compound; space group; system; functional; remark; energy of formation [eV]
Sr2MgZn4Si3; P-4m2; neutral Sr vacancy, 30-atom cell, from the pure elements; BEEF-vdW; doubtful: it includes the strain energy of another functional's geometry; 2.76
InIr2Sc4; R-3m, no. 166; neutral indium vacancy, 49-atom supercell, referenced to the pure elements; MACE-MPA-0 (machine-learned potential); -; 0.80
ordered Hg0.75Zn0.25Se; I-42m, no. 121; neutral mercury vacancy (site 2 of 2), 32-atom supercell, referenced to the pure elements; r²SCAN+SOC; doubtful: it includes the strain energy of another functional's geometry; 2.21
RuK2F2Cl4; C2/m, no. 12; neutral interstitial hydrogen, 36-atom supercell, referenced to the pure elements; N12; doubtful: it includes the strain energy of another functional's geometry; 2.48
Ga3Ir2Ti3; P-62m, no. 189; neutral titanium-on-gallium antisite defect, 24-atom supercell, referenced to the pure elements; PBEsol; -; 0.97
Al2Ga5As5Sb2; P1, no. 1; neutral aluminum-on-arsenic antisite defect (site 3 of 5), 28-atom supercell, referenced to the pure elements; HSE06; doubtful: it includes the strain energy of another functional's geometry; 3.42
Rh5VSc2B2; P4/mbm, no. 127; neutral rhodium vacancy (4-fold site), 40-atom supercell, referenced to the pure elements; PBEsol; -; 2.55
Sr2NiAuN; P4/mmm; neutral N vacancy, 30-atom cell, from the pure elements; PBEsol; -; 3.10
ordered In0.375Ga0.375Al0.25P; P-4, no. 81; neutral gallium-on-indium antisite defect (site 2 of 2), 32-atom supercell, referenced to the pure elements; r²SCAN+D3(BJ); -; -0.26
Ti4Fe5Al; P4/mmm; neutral Fe vacancy (next to 6 Fe and 8 Ti), 40-atom cell, from the pure elements; TM; doubtful: it includes the strain energy of another functional's geometry; 2.59
GaNiV; P63/mmc, no. 194; neutral vanadium-on-gallium antisite defect, 36-atom supercell, referenced to the pure elements; MACE-MPA-0 (machine-learned potential); -; 0.96
NiAgAl3; P3m1; neutral Ag vacancy, 45-atom cell, from the pure elements; HSE06; doubtful: it includes the strain energy of another functional's geometry; 0.46
SnGe; Cm; neutral H interstitial, 36-atom cell, Ge-rich; BEEF-vdW; doubtful: it includes the strain energy of another functional's geometry; 1.22
Al3Ga4Sb7; P1, no. 1; neutral aluminum vacancy (site 1 of 2), 28-atom supercell, referenced to the pure elements; HSE06; doubtful: it includes the strain energy of another functional's geometry; 3.23
ordered CuGa0.5Al0.5Te2; I-42m, no. 121; neutral aluminum vacancy, 32-atom supercell, referenced to the pure elements; r²SCAN; doubtful; 2.11
ordered SnS0.5Se1.5; P3m1, no. 156; neutral tin-on-sulfur antisite defect (site 1 of 2), 36-atom supercell, referenced to the pure elements; r²SCAN+D3(BJ)-ATM; -; 1.96
CsH6AsC2Se2; C2/c, no. 15; neutral arsenic vacancy, 48-atom supercell, referenced to the pure elements; HSE06; doubtful: it includes the strain energy of another functional's geometry; 1.89
ZnFeZr6; C2/m, no. 12; neutral zinc-on-zirconium antisite defect (13-fold site), 32-atom supercell, referenced to the pure elements; MACE-MPA-0 (machine-learned potential); -; 0.16
Bi3InTe4; I4/mmm, no. 139; neutral indium vacancy, 40-atom supercell, referenced to the pure elements; PBEsol; -; 0.25
InIrY2; P4/mmm, no. 123; neutral iridium vacancy, 32-atom supercell, referenced to the pure elements; r²SCAN; -; 1.24
Ba2TaAs3; Cmcm; neutral As-on-Ta antisite, 24-atom cell, from the pure elements; PBEsol; -; 2.74
RhTaP; P31m, no. 157; neutral interstitial carbon, 27-atom supercell, referenced to the pure elements; r²SCAN; -; 1.99
ordered GeSb2S0.5Te3.5; Cm, no. 8; neutral sulfur-on-germanium antisite defect (6-fold site), 42-atom supercell, referenced to the pure elements; HSE06; doubtful: it includes the strain energy of another functional's geometry; 1.18
PdTi8Si2Sb4; C2, no. 5; neutral interstitial oxygen, 30-atom supercell, referenced to the pure elements; PBEsol; doubtful: it relaxed to a cell whose proportions differ from the given one's by over 8%; -2.88